Calculated properties

amorphous Ga-Zn-O with Ga:Zn = 1:1, Ga atom (neighbours O at 1.82, 1.83, 1.86 and 1.90 Å; nearest metal Ga at 3.10 Å; 4.42 Å from the defect) at an O vacancy holding one H (charge 0; as H on metal; the missing O was bonded to 2 Ga and 1 Zn; nearest metals Ga at 1.6 Å, Ga at 1.9 Å, Zn at 2.5 Å, Zn at 3.0 Å and Zn at 3.3 Å)
functional: DFT (r2SCAN)
remark: a learned potential made the glass; this form is never the stable one in HSE06
net s spin on the atom (in its PAW sphere): 0.001 electrons
net p spin on the atom (in its PAW sphere): 0.001 electrons
net d spin on the atom (in its PAW sphere): 0.001 electrons

Al(110) slab, initially bare, with N surface coverage of 8.9 atoms per square nanometre, 0.90 nm² surface cell
functional: rev-vdW-DF2//r²SCAN+rVV10
remark: a rebuilt layer, which a real surface needn't reach; r2SCAN+rVV10 missed its lab check on level shifts
work function: 3.58 eV
change in work function from the unmodified surface: -0.68 eV

the gas-phase dissociative electron attachment e⁻ + CoOCl → CoCl + O⁻
functional: r²SCAN-D4//ωB97X-D3(BJ)
remark: not checked against measurements
thermochemical threshold energy at 0 K: 3.30 eV

molybdenum disilicide [I4/mmm], Co(Mo) center
functional: r²SCAN + defect scattering theory
remark: not checked against measurements; only the initial slope, as a whole at.% may add far less; it's magnetic in only some functionals; may not be converged with the cell's size
residual resistivity in the dilute limit (averaged over directions): 78.3 μΩ cm per at.%
residual resistivity in the dilute limit (along a): 108 μΩ cm per at.%
residual resistivity in the dilute limit (along c): 18.3 μΩ cm per at.%

non-crystalline In–Ga–Zn oxide with [In]:[Ga]:[Zn] = 1:1:4, O atom (bonded to 1 In and 4 Zn; to 4 Zn without the defect; 3.63 Å from the defect) at interstitial H (charge +1; as a hydroxyl; nearest metals In at 2.5 Å, Zn at 2.5 Å, Zn at 2.5 Å, Zn at 2.7 Å and In at 2.8 Å)
functional: DFT (r2SCAN)
remark: such values missed their lab check; a learned potential made the glass; includes a lasting rearrangement of the glass
quadrupole coupling C_Q of ¹⁷O: 2.00 MHz
field-gradient asymmetry η: 0.50

scandium trialuminide [Pm-3m], freestanding 0.71-nm-thick (111)-oriented thin film, [1-21] transport, 3 ML slab, 300 K
functional: RPBE on rescaled r²SCAN geometries
remark: not checked against measurements
ballistic conductance per width: 3.24 G₀/nm
ballistic conductance per cross-sectional area: 0.351 ×10¹⁵ S/m²
ratio to the bulk's ballistic conductance per area: 0.631
ratio to the bulk's conductivity (at the same constant relaxation time): 0.293

α-quartz SiO2 [P3221], interstitial O, charge +1, spin 1/2, about C1 symmetry, nucleus: O with 1 O at 1.31 Å and 1 Si at 1.78 Å, with the most spin
functional: hybrid DFT (HSE06)
principal ¹⁷O hyperfine value (smallest in size): 42.7 MHz
principal ¹⁷O hyperfine value (middle in size): 46.3 MHz
principal ¹⁷O hyperfine value (largest in size): -213 MHz
core-polarization part of the isotropic ¹⁷O hyperfine coupling: 70.3 MHz

amorphous Al2O3 with 7.2 OH/nm², reaction O-H* + GaCl3 → O-GaCl2* + HCl at a full inhibitor layer of (dimethylamino)trimethylsilane (bound by SiMe3(NMe2) + H* → SiC3H9* + C2H7N; 2.7 per nm²), 1.11 nm² supercell, gas pressure 10 Pa
functional: transition-state theory on ωB97M-V//r²SCAN+rVV10
remark: not checked against measurements; one patch of a glass that a learned potential made; the slab has a lower form; with estimated vibrations
Arrhenius activation energy of the reaction from the adsorbed state (250 °C): 1.29 eV
log10 of the rate constant of the reaction from the adsorbed state in s⁻¹ (250 °C): 0.7
log10 of the reverse rate constant in s⁻¹ (250 °C): 10.0
log10 of the reaction probability per collision (250 °C): -3.2

gaseous tetramethoxygermane (Ge(OMe)4), Ge atom (bonded to 4 O), in the isolated-molecule limit
functional: RPBE ΔSCF on r²SCAN+rVV10 geometries
remark: a 3p hole stands in for the 3d one
core-level Ge 3d5/2 binding energy (from the vacuum level, calibrated to one measured line): 37.27 eV
core-level Ge 3d5/2 binding-energy shift (relative to Ge bonded to 4 H in gaseous GeH4): 0.42 eV

gas-phase reaction HCl + SiH(OSiH3)3 → H2 + SiCl(OSiH3)3, second reactant: a molecular model of a hydride; surface modeled: silica
functional: CCSD(T)//ωB97X-D3(BJ)
remark: not checked against measurements
reaction enthalpy at 298 K: -91.9 kJ/mol

L10 PtCd, DFT-r2SCAN optimised crystal structure
functional: DFT (PBEsol)
product ρλ of resistivity and mean free path (constant mean free path, along a): 12.8 ×10⁻¹⁶ Ω m²
product ρλ of resistivity and mean free path (constant mean free path, along c): 9.12 ×10⁻¹⁶ Ω m²
product ρλ of resistivity and mean free path (constant mean free path, from the conductivity's mean over directions): 11.3 ×10⁻¹⁶ Ω m²

α-quartz germanium dioxide [P3121], S(O) center, charge 0, atom: O with 2 Ge at 1.75 Å, 3.0 Å from the defect
functional: HSE06 ΔSCF on r²SCAN geometries
remark: such values missed their lab check
core-level O 1s binding-energy shift (relative to the perfect crystal): -0.24 eV

*CH3NCH2 → *CH2NCH2 + *H on the Hf/N-terminated HfN(100) facet
functional: harmonic transition-state theory on optB88-vdW//rev-vdW-DF2
remark: the same calculation in rev-vdW-DF2 missed its lab check on barriers; the program warned about an electronic state
log10 of the forward rate constant in s⁻¹ (200 °C): 7.7
log10 of the forward rate constant in s⁻¹ (300 °C): 8.5
log10 of the forward rate constant in s⁻¹ (400 °C): 9.1
log10 of the backward rate constant in s⁻¹ (300 °C, per site at unit coverages): 10.0
log10 of the reaction probability per collision from the gas (300 °C): 0.0

pristine NiAl(110), surface Ni atom (bonded to 6 Al and 3 Ni, and to N of the adsorbate; 0.1 Å below the adsorbate-free surface's top heavy atom) beside intact adsorbed N2O, at a coverage of 1.08/nm²
functional: RPBE ΔSCF on r²SCAN+rVV10 geometries
remark: its lab check passed, but had no case like this; at best metastable, as a reacted form is lower
core-level Ni 2p3/2 binding energy (from the Fermi level, calibrated to one measured line): 852.63 eV
core-level Ni 2p3/2 binding-energy shift (relative to the substrate's own line): -0.25 eV

bond cleavage in Ta(NH3)F4* yielding Ta(NH2)F4* + H* on ε-TaN(10-11) terminated by N atoms
functional: r²SCAN+rVV10//rev-vdW-DF2
remark: the same calculation in rev-vdW-DF2 missed its lab check
activation barrier from the adsorbed reactant: 1.22 eV

reaction cyclo[C(CH3)(Si)CHCHCHCH]* → (MeCp)* + Si* on Si-terminated PtSi(011) (axes b < a < c)
functional: rev-vdW-DF2
remark: this method missed its lab check
activation barrier from the adsorbed reactant: 0.75 eV

free-standing (-101) slab of monoclinic (P21/c) HfO2 with 8 cation layers, each face losing 2 O per 35 Å² and gaining 2 F for every O lost
functional: r²SCAN+rVV10
remark: not checked against measurements
effective coordination number in cation layer 1 (counted from the surface, mean of both faces): 5.8
effective coordination number in cation layer 2 (counted from the surface, mean of both faces): 6.7
effective coordination number in cation layer 3 (counted from the surface, mean of both faces): 6.7
effective coordination number in cation layer 4 (counted from the surface, mean of both faces): 6.7

(010) YF3, top Y atom (originally bonded to 8 F) carrying 2 NH3, 1.66 nm² surface cell
functional: r²SCAN+rVV10
remark: a state may be metastable
Bader charge of the Y atom: 2.40 e
total Bader charge of the ligands: 0.13 e
outward displacement of the Y atom: 0.94 Å
length of the Y atom's shortest bond to the surface: 2.21 Å
number of the Y atom's remaining bonds to the surface: 5

Mo(HF)(NH)F adsorbed on the Mo/N-terminated (001) surface of β-Mo2N
functional: rev-vdW-DF2
remark: some starts fell apart, so it may be short-lived
net Bader charge on the adsorbate: -0.63 e
work function change on adsorption (one adsorbate per 1.08 nm²): -0.32 eV
highest harmonic wavenumber of the adsorbate: 3536 cm-1

the gas-phase reaction CoCl(CO)4 → Co(CO)4 + Cl
functional: ωB97M-V//PBE0-D3(BJ)
remark: a ground state's spin is unsure
bond dissociation enthalpy at 298 K: 246.9 kJ/mol
Gibbs energy of reaction at 298 K and 1 bar: 205 kJ/mol
Gibbs energy of reaction at 500 K and 1 bar: 176 kJ/mol
Gibbs energy of reaction at 700 K and 1 bar: 147 kJ/mol

CaMgSi2O6 (amorphous), reaction Ca-O + H2O → Ca-OH + H-O of one molecule with one Ca-O bond, at one 2.45 Å bond picked for a low transition state and for a low product, with the attacked Ca bonded to 5 O, and the leaving O to 1 Si, 1 Mg and 1 Ca at angles of 98° and 137° to the bond, at the transition state
functional: r²SCAN+rVV10
remark: a learned potential made the glass; other bonds change too
distance from the attacked Ca to the leaving O: 3.16 Å
distance from the attacked Ca to the molecule's O: 2.25 Å
distance from the molecule's O to the transferred H: 1.37 Å
distance from the leaving O to the transferred H: 1.06 Å

gaseous SnF4(CO)⁺, doublet, in loosely held pieces, cation of: carbonyltetrafluorotin
functional: ωB97X-D3(BJ)
remark: DFT may falsely share the charge between the ion's pieces
Hirshfeld charge on the Sn atom: 1.14 e
least positive Hirshfeld charge on one F atom: -0.19 e
most positive Hirshfeld charge on one F atom: -0.02 e
Hirshfeld spin population on the Sn atom: 0.02
lowest Hirshfeld spin population on one F atom: 0.00
highest Hirshfeld spin population on one F atom: 0.25

gaseous CF3C≡CF, name: tetrafluoropropyne
functional: ωB97M-V//ωB97X-D3(BJ)
remark: not checked against measurements; unsure, as CCSD(T) disagrees
anion vertical detachment energy: 2.62 eV

HZO [Pc], Ti(Hf) center, polar orthorhombic phase, Hf and Zr in alternate (001) planes, charge +1, spin 1/2, about C1 symmetry, nucleus: Ti with 7 O at 1.89 to 2.30 Å, part of the defect, 2.14 Å from the atom with the most spin
functional: hybrid DFT (HSE06)
remark: transition-metal guests' couplings missed their lab check; a lower, rearranged state exists; much of the isotropic part may be the PAW potential's error; the orbital term is left out, and may be large
isotropic ⁴⁷Ti hyperfine coupling a: 3.40 MHz

H-occupied O vacancy in amorphous In-Zn oxide with In:Zn = 1:1
functional: DD-PBE0
remark: a learned potential made the glass; not checked against measurements; in r2SCAN it would probably ionise first at some sites
standard deviation over sites of the lowest single-hop barrier (charge +1, from H on metal to a hydroxyl): 0.32 eV

non-crystalline In–Ga–Zn oxide with [In]:[Ga]:[Zn] = 3:1:2, O atom (bonded to 1 In, 1 Ga and 2 Zn at 2.00 to 2.16 Å), quenched structure 1, no defects
functional: r²SCAN with semicore states
remark: such values missed their lab check; a learned potential made the glass
quadrupole coupling C_Q of ¹⁷O: -2.54 MHz

the reaction CO* → C* + O* on Rh(111) precovered with 4.0 C per nm², 1.01 nm² cell
functional: rev-vdW-DF2
remark: this method missed its lab check on clean surfaces' barriers; the layer rearranges into a higher form than its reference, and a lower one may exist
activation barrier from the adsorbed reactant: 3.30 eV
reverse activation barrier from the separately adsorbed products: 1.62 eV
energy of the transition state relative to the gas-phase reactant: 1.44 eV
energy of the transition state less that on the clean surface, both relative to the gas: 0.74 eV

gas-phase reaction ScCl2(SMe) → ScCl2 + SMe
functional: a collision-limit estimate on ωB97M(2)//PBE0-D3(BJ)
remark: not checked against measurements
log10 of an upper bound on the high-pressure rate constant in s⁻¹ (200 °C): -20.9
log10 of an upper bound on the high-pressure rate constant in s⁻¹ (300 °C): -14.1
log10 of an upper bound on the high-pressure rate constant in s⁻¹ (400 °C): -9.3

gaseous SbEtCl2, name: dichloro(ethyl)antimony
functional: binary-encounter-Bethe (BEB) theory on Hartree-Fock orbitals with an ωB97M-V threshold
remark: not checked against measurements
total electron-impact ionization cross section at 10 eV: 0.107 Å²
total electron-impact ionization cross section at 12 eV: 0.506 Å²
total electron-impact ionization cross section at 15 eV: 2.25 Å²
total electron-impact ionization cross section at 20 eV: 6.05 Å²
total electron-impact ionization cross section at 30 eV: 11.2 Å²
total electron-impact ionization cross section at 50 eV: 15.1 Å²

unsupported 6-cation-layer slab model of the rutile (P42/mnm) TiO2 (100) surface, 2×2 surface unit cell, area 54 Å², H2O adsorbed on both sides, 5 on each
functional: PBEsol on r²SCAN+rVV10 geometries
remark: the same calculation in r2SCAN+rVV10 missed its lab check
surface energy (mean of both faces, relative to the crystal and free H2O at 0 K): -0.58 J/m²
energy change from the bare film (per H2O taken up, negative if favorable): -0.941 eV

substitutional N impurity at a lattice site 4.6 Å beneath the (100) surface of W, relaxed N position: off-site
functional: r²SCAN+rVV10 on rescaled rev-vdW-DF2 geometries
remark: the same calculation in rev-vdW-DF2 missed its lab check on pure metals
substitution energy (N taken from gaseous NH3 minus 3/2 H2, W returned to solid W): 3.29 eV

clean Cu2O(111), ordered monolayer of the carboxylic acid C11H5F17O2 (R-COOH → RCOO* + H*, R = 1H,1H,2H,2H-perfluorodecyl, H* on a surface anion), molecular coverage 1.61 nm⁻², 1 per periodic cell
functional: optB88-vdW on rev-vdW-DF2 geometries
remark: this kind of calculation missed its lab check; such changes were mostly too negative; a non-stoichiometric surface may be more stable; protons moved, so the layer isn't quite the equation's product; includes a rearrangement of the surface; the reference surface relaxed to a lower form
change in work function on coating (the step in the vacuum level, with no band bending): -0.29 eV